First-principles data

compound, symmetry, method, reflectance (450 nm) [%], reflectance (550 nm) [%], reflectance (633 nm) [%], reflectance (650 nm) [%]
WCr4Ga, F-43m, r²SCAN, 62, 60, 62, 65
Sr₂SnSb₂, P4/mbm, r²SCAN+rVV10, 39, 44, 41, 42
CaMgAg₄Ga₂, R-3m, r²SCAN, 52, 67, 72, 72
ScZrPSe, R3m, r²SCAN, 33, 33, 41, 44
Sc3Cu2Al4, C2/m, r²SCAN, 37, 46, 52, 54
Ba2Ni4Ga3Sn, P-4m2, r²SCAN, 43, 56, 61, 62
La2Ni3Ru, R-3m, r²SCAN, 57, 53, 59, 60
Y₃PtSi₃, C2/m, r²SCAN, 43, 43, 42, 42
PtCu2Au, P4/mmm, r²SCAN, 55, 61, 66, 66
Ru2Rh, C2/m, r²SCAN, 73, 73, 71, 71
LaZnAl₃, I4mm, r²SCAN, 59, 59, 58, 58
Y₄Cu₂AuZn, R-3m, r²SCAN, 35, 41, 45, 47
LaZn₂Al₂, P4/nmm, r²SCAN, 57, 58, 58, 58
Ba₂CuAg, Pmc2₁, r²SCAN, 45, 57, 60, 60
AgSn₄, P4/nbm, r²SCAN, 74, 76, 78, 79
CuAu, C2/m, r²SCAN, 54, 63, 69, 70
SrMgZn2Al2, P-3m1, r²SCAN, 68, 66, 64, 64
TaMnNiPt, Pmmm, r²SCAN, 58, 58, 56, 57
CoPdIn₂, P4/mmm, r²SCAN, 46, 46, 44, 43
VFeRuIr, Pmmm, r²SCAN, 67, 65, 64, 64
BaZn₂Ga, Amm2, r²SCAN, 55, 50, 53, 53
ZrGe, Pnma, r²SCAN, 45, 47, 50, 51
SrPt₃, R-3m, r²SCAN, 55, 61, 63, 63
Mg₈Au₂Ga, Immm, r²SCAN, 73, 72, 68, 67